Simulation summary

| Formula | Space group | Functional | Calculated energy gap [eV] |
|---|---|---|---|
| Bi2Hf2PdRu | I-42d, no. 122 | HISS+SOC | 0.82 |